r2SCAN meta-GGA run on InGaZnO₄ (amorphous, quench rate = 270 K/ps), Zn atom (with a share of the trapped electrons; neighbours O at 1.96, 2.03 and 2.26 Å; nearest metal Zn at 2.76 Å; 1.49 Å from the defect) at an O vacancy (charge 0; the missing O was bonded to 2 In and 2 Zn; nearest metals Zn at 1.5 Å, Zn at 1.9 Å, In at 1.9 Å, In at 2.4 Å and Ga at 3.5 Å) (remark: a learned potential made the glass) finished: gain of s electrons in the atom's sphere (relative to the same atom without the defect) = 0.05
r2SCAN meta-GGA run on amorphous In-Ga-Zn-O (In:Ga:Zn = 2:1:1), In atom (with a share of the trapped electrons; neighbours O at 2.15, 2.19, 2.41, 2.41 and 2.47 Å; nearest metal In at 2.86 Å; 1.87 Å from the defect) at an O vacancy (charge 0; the missing O was bonded to 3 In and 1 Ga; nearest metals In at 1.5 Å, In at 1.9 Å, Ga at 2.4 Å, In at 2.8 Å and Zn at 3.2 Å) (remark: a learned potential made the glass; includes a lasting rearrangement of the glass) finished: gain of s electrons in the atom's sphere (relative to the same atom without the defect) = 0.10
r2SCAN meta-GGA run on amorphous In-Ga-Zn-O (In:Ga:Zn = 2:3:1), In atom (with a share of the trapped electrons; neighbours O at 2.14, 2.16, 2.17 and 2.28 Å; nearest metal In at 2.95 Å; 1.53 Å from the defect) at an O vacancy holding one H (charge -1; as H on metal; the missing O was bonded to 2 In, 1 Ga and 1 Zn; nearest metals In at 1.5 Å, In at 1.8 Å, In at 2.6 Å, In at 2.8 Å and Ga at 3.4 Å) (remark: a learned potential made the glass; metals trap two of the electrons, and in HSE06 such forms are almost never as stable as charge +1) finished: gain of s electrons in the atom's sphere (relative to the same atom without the defect) = 0.09
r2SCAN meta-GGA run on amorphous In-Ga-Zn-O (In:Ga:Zn = 1:3:2), Ga atom (with a share of the trapped electrons; neighbours O at 1.85, 1.91 and 1.99 Å; nearest metal Zn at 2.33 Å; 3.67 Å from the defect) at interstitial H (charge -1; as a hydroxyl; nearest metals Ga at 2.5 Å, Zn at 2.5 Å, Ga at 2.6 Å, In at 3.0 Å and Zn at 3.4 Å) (remark: a learned potential made the glass; metals trap two of the electrons, and in HSE06 such forms are almost never as stable as charge +1) finished: gain of s electrons in the atom's sphere (relative to the same atom without the defect) = 0.16